DFT results

We ran r2SCAN meta-GGA on tetragonal Ru₄MoLaGe₃ (I4mm) and found that its bulk modulus is 170 GPa.
We ran r2SCAN meta-GGA on tetragonal NiMn₄Ta (P4/mmm) and found that its net magnetization is 0.00 μB/atom.
We ran DFT (PBE) on cubic Ir₂MnTi (Fm3̄m) and found that its net magnetization is 1.22 μB/atom.
When MgIrZn (Pnma) is calculated with r2SCAN meta-GGA, the volume is 14.9 A^3/atom.
When orthorhombic Al₂Rh (Pnma) is calculated with r2SCAN meta-GGA, the net magnetization is 0.00 μB/atom.
When triclinic Hf₂SbS₅Br (P1) is calculated with DFT (PBE), the volume is 35.1 A^3/atom.
When tetragonal Ga₂SiSe (I4̄2d) is calculated with DFT (PBE), the volume is 24.0 A^3/atom.
When trigonal Cr₃CsO₈ (P3̄m1) is calculated with r2SCAN meta-GGA, the crystallographic density Dx is 3.39 g/cc, the energy above the convex hull of competing phases is 9 meV per atom and the E_coh is 4.89 eV/atom.